{"formula": "PuPd2Si2", "sg": "I4/mmm", "case": "ε_biax = +1.6% in the (110) plane", "xc": "LDA+SOC", "magnetic moment [μB per atom]": 0.00}